With LDA + Kubo-Greenwood on PBEsol geometries, we obtain for amorphous Mo36Si24C40 (melt-quenched, atoms at rest) (remark: the same calculation in r2SCAN missed its lab check on glasses; glasses richer in Si come out far too low; some light atoms bonded to each other; a learned potential made the glass) a residual dc resistivity of 244 μΩ cm.
Calculations on randomly distributed Si_Al substitutional defects in rhodium aluminide (RhAl) [Pm-3m, No. 221] (mean over directions with stationary atoms, defect-to-lattice-site ratio 6.1:100, or 12% of the aluminum positions) with r2SCAN + Kubo-Greenwood on PBEsol geometries (remark: the extrapolation to zero broadening is over 20% unsure) yield a ρ_res of 9.5 μΩ cm and a ρ_res/c (c = defect concentration) of 1.5 μΩ cm per % of sites.
Calculations on amorphous-phase Ti30Si45C25 (melt-quenched, frozen ions) with LDA + Kubo-Greenwood on PBEsol geometries (remark: the same calculation in r2SCAN missed its lab check on glasses; glasses richer in Si come out far too low; some light atoms bonded to each other; not fully relaxed; a learned potential made the glass) yield a residual dc resistivity of 188 μΩ cm.
With PBEsol + Kubo-Greenwood, we obtain for randomly distributed Br_Ir substitutional defects in iridium (Ir) [Fm-3m, No. 225] (2.9 defects per 100 lattice sites, static lattice, directionally averaged) a ρ_res of 14.9 μΩ cm and a ρ_res/c (c = defect concentration) of 5.2 μΩ cm per % of sites.
Calculations on randomly distributed O interstitials in dicobalt silicide (Co2Si) [Pnma, No. 62] (defect-to-lattice-site ratio 3.1:100, initial spin moments aligned parallel, no thermal displacements, directional average, majority and minority spin channels as parallel resistors) with LDA + Kubo-Greenwood on PBEsol geometries (remark: not checked against measurements; may be somewhat high, as the method gives the perfect crystal a resistivity too; spin mixing could raise it; unreliable and perhaps mostly an artifact, as the method gives even the perfect crystal a sizable resistivity; the host has few or slow carriers, so it may be off severalfold; any ferromagnetism of this host is weak, and may not be real) yield a ρ_res of 128 μΩ cm and a ρ_res/c (c = defect concentration) of 41 μΩ cm per % of sites.
With LDA + Kubo-Greenwood on PBEsol geometries, we obtain for amorphous-phase Ti45B30N25 (melt-quenched, frozen ions) (remark: the same calculation in r2SCAN missed its lab check on glasses; some light atoms bonded to each other; a learned potential made the glass) a residual dc resistivity of 221 μΩ cm.
With LDA + Kubo-Greenwood on PBEsol geometries, we obtain for randomly placed I atoms on W sites in W [Im-3m] (3.0 per 100 lattice sites, atoms at rest, averaged over directions) (remark: spin-orbit coupling, which is left out, would probably raise it) a ρ_res of 31.3 μΩ cm and a ρ_res/c (c = defect concentration) of 10 μΩ cm per % of sites.
With LDA + Kubo-Greenwood on PBEsol geometries, we obtain for randomly distributed Sn_Al substitutional defects in aluminum (Al) [Fm-3m, No. 225] (5.8 defects per 100 lattice sites, static lattice, directionally averaged) a ρ_res of 2.1 μΩ cm and a ρ_res/c (c = defect concentration) of 0.36 μΩ cm per % of sites.
Calculations on amorphous-phase Ta36Si24C40 (melt-quenched, frozen ions) with LDA + Kubo-Greenwood on PBEsol geometries (remark: the same calculation in r2SCAN missed its lab check on glasses; glasses richer in Si come out far too low; some light atoms bonded to each other; a learned potential made the glass) yield a residual dc resistivity of 221 μΩ cm.
With LDA + Kubo-Greenwood on PBEsol geometries, we obtain for randomly distributed Ta_Sc substitutional defects in scandium trialuminide (Al3Sc) [Pm-3m, No. 221] (mean over directions with stationary atoms, defect-to-lattice-site ratio 2.9:100, or 12% of the scandium positions) (remark: the extrapolation to zero broadening is over 20% unsure) a ρ_res of 13.6 μΩ cm and a ρ_res/c (c = defect concentration) of 4.7 μΩ cm per % of sites.
With LDA + Kubo-Greenwood on PBEsol geometries, we obtain for amorphous-phase Mo36Si54O10 (melt-quenched, frozen ions) (remark: the same calculation in r2SCAN missed its lab check on glasses; the true value may be far higher, owing to localization; glasses richer in Si come out far too low; its elements have begun to separate, so it may depend on the cell's size; a learned potential made the glass) a residual dc resistivity of 315 μΩ cm.
Calculations on randomly located yttrium vacancy defects (V_Y) in YAl [Cmcm, No. 63] (mean over directions with stationary atoms, defect-to-lattice-site ratio 6.2:100, or 12% of the yttrium positions) with r2SCAN + Kubo-Greenwood on PBEsol geometries (remark: even the perfect host changes shape in PBEsol, so it may not keep this structure; the lattice partly rebuilt itself on relaxing; a cell changed shape, which a film might not allow) yield a ρ_res of 169 μΩ cm and a ρ_res/c (c = defect concentration) of 27 μΩ cm per % of sites.
Calculations on randomly placed Ar atoms on Al sites in NiAl [Pm-3m] (2.8 per 100 lattice sites, or 6% of the Al sites, atoms at rest, averaged over directions) with r2SCAN + Kubo-Greenwood on PBEsol geometries (remark: many defects may have changed form on relaxing) yield a ρ_res of 31.6 μΩ cm and a ρ_res/c (c = defect concentration) of 11 μΩ cm per % of sites.
Calculations on randomly distributed Ti_Ni substitutional defects in nickel monosilicide (NiSi) [Pnma, No. 62] (mean over directions with stationary atoms, defect-to-lattice-site ratio 12.0:100, or 24% of the nickel positions) with r2SCAN + Kubo-Greenwood on PBEsol geometries (remark: the lattice partly rebuilt itself on relaxing; a cell changed shape, which a film might not allow) yield a ρ_res of 200 μΩ cm and a ρ_res/c (c = defect concentration) of 17 μΩ cm per % of sites.
With r2SCAN + Kubo-Greenwood on PBEsol geometries, we obtain for randomly placed F atoms on Si sites in TiSi [Pnma] (6.2 per 100 lattice sites, or 12% of the Si sites, atoms at rest, averaged over directions) (remark: may be somewhat high, as the method gives the perfect crystal a resistivity too; the host has few or slow carriers, so it may be off severalfold; many defects may have changed form on relaxing) a ρ_res of 196 μΩ cm and a ρ_res/c (c = defect concentration) of 31 μΩ cm per % of sites.
With PBEsol + Kubo-Greenwood, we obtain for randomly distributed Ta_W substitutional defects in tungsten carbide (WC) [P-6m2, No. 187] (mean over directions with stationary atoms, defect-to-lattice-site ratio 11.8:100, or 24% of the tungsten positions) a ρ_res of 26.9 μΩ cm and a ρ_res/c (c = defect concentration) of 2.3 μΩ cm per % of sites.
Calculations on randomly distributed In_Si substitutional defects in cobalt disilicide (CoSi2) [Fm-3m, No. 225] (mean over directions with stationary atoms, defect-to-lattice-site ratio 2.9:100, or 4% of the silicon positions) with r2SCAN + Kubo-Greenwood on PBEsol geometries yield a ρ_res of 10.6 μΩ cm and a ρ_res/c (c = defect concentration) of 3.7 μΩ cm per % of sites.
Calculations on amorphous-phase Ti48Si12O40 (melt-quenched, frozen ions) with LDA + Kubo-Greenwood on PBEsol geometries (remark: the same calculation in r2SCAN missed its lab check on glasses; the true value may be far higher, owing to localization; a learned potential made the glass) yield a residual dc resistivity of 297 μΩ cm.
With r2SCAN + Kubo-Greenwood on PBEsol geometries, we obtain for randomly distributed Mo_Cu substitutional defects in copper (Cu) [Fm-3m, No. 225] (defect-to-lattice-site ratio 5.8:100, initial spin moments aligned parallel, no thermal displacements, directional average, majority and minority spin channels as parallel resistors) (remark: spin mixing could raise it; this functional tends to overestimate metals' moments; relaxed without spin) a ρ_res of 88.8 μΩ cm and a ρ_res/c (c = defect concentration) of 15 μΩ cm per % of sites.
Calculations on randomly placed interstitial C atoms in Ni2Si [Pnma] (6.2 per 100 lattice sites, atoms at rest, averaged over directions) with r2SCAN + Kubo-Greenwood on PBEsol geometries (remark: not checked against measurements) yield a ρ_res of 72.0 μΩ cm and a ρ_res/c (c = defect concentration) of 12 μΩ cm per % of sites.
Calculations on amorphous-phase Ti30Al45N25 (melt-quenched, frozen ions) with LDA + Kubo-Greenwood on PBEsol geometries (remark: the same calculation in r2SCAN missed its lab check on glasses; its elements have begun to separate, so it may depend on the cell's size; a learned potential made the glass) yield a residual dc resistivity of 188 μΩ cm.
Calculations on randomly placed W atoms on Al sites in CuAl2 [I4/mcm] (6.2 per 100 lattice sites, or 9% of the Al sites, atoms at rest, averaged over directions) with LDA + Kubo-Greenwood on PBEsol geometries yield a ρ_res of 85.3 μΩ cm and a ρ_res/c (c = defect concentration) of 14 μΩ cm per % of sites.
Calculations on randomly distributed W_Ta substitutional defects in tantalum (Ta) [Im-3m, No. 229] (25.0 defects per 100 lattice sites, static lattice, directionally averaged) with PBEsol + Kubo-Greenwood yield a ρ_res of 7.1 μΩ cm and a ρ_res/c (c = defect concentration) of 0.28 μΩ cm per % of sites.
With r2SCAN + Kubo-Greenwood on PBEsol geometries, we obtain for amorphous-phase Co65Mo35 (melt-quenched, ferromagnetic initial moments, static lattice, two-current model) (remark: the same calculation in PBEsol missed its lab check on glasses; spin mixing could raise it; this functional tends to overestimate metals' moments; a learned potential made the glass) a residual dc resistivity of 129 μΩ cm.
With LDA + Kubo-Greenwood on PBEsol geometries, we obtain for antisite disorder in OsSi [Pm-3m] (long-range order parameter 0.75, where 1 is ordered and 0 random, begun with parallel moments, atoms at rest, averaged over directions, two spin channels in parallel) (remark: not checked against measurements; the true value may be far higher, owing to localization; run without spin, though such a defect may be magnetic; spin-orbit coupling, which is left out, would probably raise it; the lattice partly rebuilt itself on relaxing; relaxed without spin) a ρ_res of 287 μΩ cm.
Calculations on randomly located aluminum vacancy defects (V_Al) in trinickel aluminide (Ni3Al) [Pm-3m, No. 221] (defect concentration 12.0 per 100 sites overall, 48% on the Al sublattice, FM starting configuration, frozen lattice, orientationally averaged, 1/ρ = 1/ρ_↑ + 1/ρ_↓) with LDA + Kubo-Greenwood on PBEsol geometries (remark: over 15% unsure, as the sampled cells differ; spin mixing could raise it; any ferromagnetism of this host is weak, and may not be real; the lattice partly rebuilt itself on relaxing; a cell changed shape, which a film might not allow) yield a ρ_res of 49.5 μΩ cm and a ρ_res/c (c = defect concentration) of 4.1 μΩ cm per % of sites.
Calculations on randomly placed Zr atoms on Ru sites in Ru [P63/mmc] (3.1 per 100 lattice sites, atoms at rest, averaged over directions) with r2SCAN + Kubo-Greenwood on PBEsol geometries yield a ρ_res of 13.1 μΩ cm and a ρ_res/c (c = defect concentration) of 4.2 μΩ cm per % of sites.
Calculations on randomly distributed Cl_Si substitutional defects in nickel disilicide (NiSi2) [Fm-3m, No. 225] (mean over directions with stationary atoms, defect-to-lattice-site ratio 2.9:100, or 4% of the silicon positions) with LDA + Kubo-Greenwood on PBEsol geometries (remark: many defects may have changed form on relaxing) yield a ρ_res of 59.8 μΩ cm and a ρ_res/c (c = defect concentration) of 21 μΩ cm per % of sites.
With r2SCAN + Kubo-Greenwood on PBEsol geometries, we obtain for anti-site disordering in triniobium aluminide (Nb3Al) [Pm-3n, No. 223] (S_LRO = 0.00, versus 1 for the ordered crystal and 0 for random site occupancy, static ions, orientational average) (remark: not checked against measurements) a ρ_res of 116 μΩ cm.
With r2SCAN + Kubo-Greenwood on PBEsol geometries, we obtain for randomly distributed Sb_Si substitutional defects in titanium disilicide (TiSi2) [Fddd, No. 70] (mean over directions with stationary atoms, defect-to-lattice-site ratio 11.9:100, or 18% of the silicon positions) (remark: the extrapolation to zero broadening is over 20% unsure) a ρ_res of 17.0 μΩ cm and a ρ_res/c (c = defect concentration) of 1.4 μΩ cm per % of sites.
Calculations on amorphous Ta24Ti36N40 (melt-quenched, atoms at rest) with LDA + Kubo-Greenwood on PBEsol geometries (remark: the same calculation in r2SCAN missed its lab check on glasses; a learned potential made the glass) yield a residual dc resistivity of 206 μΩ cm.
Calculations on amorphous-phase Ru36Al54N10 (melt-quenched, frozen ions) with r2SCAN + Kubo-Greenwood on PBEsol geometries (remark: this method missed its lab check on glasses; the true value may be far higher, owing to localization; a learned potential made the glass) yield a residual dc resistivity of 347 μΩ cm.